CsClF2 (#166) by r2SCAN => calculated direct band gap 4.290 eV
C15 Co2Nb by TASK => electronic density of states near the Fermi level (within about 0.2 eV) 1.403 states/eV per atom